r2SCAN predicts that a neutral missing Cu atom (V_Cu) in KCuS (space group P6₃/mmc) (simulation box of 24 atoms) (remark: doubtful) has a M_tot per cell of 0.254 μB and a largest single-site spin moment (m_max) of 0.045 μB.